Crystal	Case	Method	Remark	Root-mean-square (RMS) radius of the orbital occupied by the extra electron in the geometry-optimized anion [Å]
gaseous SnH3(vinyl)	name: trihydrido(vinyl)tin	ωB97M-V//ωB97X-D3(BJ)	the ion is at best metastable	2.4
gaseous Sn(iPr)(NMe2)3	name: tris(dimethylamido)(isopropyl)tin	ωB97M-V//ωB97X-D3(BJ)	-	2.3
gaseous GaMe2(NC4H8)	name: dimethyl(pyrrolidino)gallium	ωB97M-V//ωB97X-D3(BJ)	the ion is at best metastable	2.5
gaseous BCl2(OPh)	name: dichloro(phenoxy)borane	ωB97M-V//ωB97X-D3(BJ)	-	1.9
gaseous Ru(allyl)Cl(CO)2	name: (allyl)dicarbonylchlororuthenium	ωB97M-V//ωB97X-D3(BJ)	-	1.9
gaseous IrI(CO)3	name: tricarbonyliodoiridium	ωB97M-V//ωB97X-D3(BJ)	-	2.3
gaseous Si(O)HBr	name: bromohydridooxosilicon	ωB97M-V//ωB97X-D3(BJ)	-	1.9
gaseous HfCl4(PH3)	name: tetrachloro(phosphine)hafnium	ωB97M-V//ωB97X-D3(BJ)	-	2.0